Calculated properties

Crystal & Symmetry & Theory & Magnetic moment [μ_B/atom] \\
\hline
PbLa$_2$Mo$_4$O$_{16}$ & C2 & DFT (r2SCAN) & 0.00 \\
α-iodic acid (HIO$_3$) & - & r2SCAN+D4 & 0.00 \\